With r²SCAN, we obtain for the recoil ejection of ZnF from the surface of ZnO(10-10) (wurtzite), bare then modified, O ⟶ 2 F at 4.5 nm⁻² (outward normal kick, whole ZnF moiety with shared ligands, anchored by 1 Zn-O, 4 Zn-F and 1 F-Zn bonds, Zn 0.88 Å below the highest atom, 1.34 nm² cell, 0 K) a mean Bader charge of the F bonded to it (before the kick) of -0.76 e, a mean Bader charge of the O bonded to it (before the kick) of -1.26 e and a mean Bader charge of the Zn bonded to it (before the kick) of 1.31 e.